At the scalar-relativistic ωB97M-V level, a two-atom system of uncharged N and Ne in free space (lowest-energy electronic solution found, classical scattering integral over the repulsive part of the pair potential, energy as E_CM) (remark: not checked against measurements) shows a transport cross-section σ_tr at E = 100 eV of 1.43 Å², a transport cross-section σ_tr at E = 300 eV of 0.767 Å², a transport cross-section σ_tr at E = 1000 eV of 0.323 Å² and a transport cross-section σ_tr at E = 3000 eV of 0.111 Å². At the scalar-relativistic ωB97M-V level, a two-atom system of uncharged Fe and Tl in free space (lowest-energy electronic solution found, classical scattering integral over the repulsive part of the pair potential, energy as E_CM) (remark: not checked against measurements) shows a transport cross-section σ_tr at E = 100 eV of 4.77 Å², a transport cross-section σ_tr at E = 300 eV of 2.96 Å², a transport cross-section σ_tr at E = 1000 eV of 1.64 Å² and a transport cross-section σ_tr at E = 3000 eV of 0.910 Å².